{"compound": "Ca2Au6Ge", "space_group": "P-3m1", "method": "r2SCAN", "unsigned quadrupole coupling constant (QCC) of Au [MHz]": 145, "position of the highest-frequency peak in the gold NQR spectrum [MHz]": 73.2, "Vzz(Ge) [×10²¹ V/m²]": 0.39, "unsigned quadrupole coupling constant (QCC) of Ge [MHz]": 1.87, "position of the highest-frequency peak in the germanium NQR spectrum [MHz]": 0.312}
{"compound": "Li2Sb", "space_group": "P-62c", "system": "conduction electrons", "method": "HSE06+SOC", "Seebeck coefficient S at T = 600 K and doping concentration 1e+20 cm⁻³ [μV/K]": 9, "Seebeck coefficient S at T = 600 K and doping concentration 1e+21 cm⁻³ [μV/K]": 8}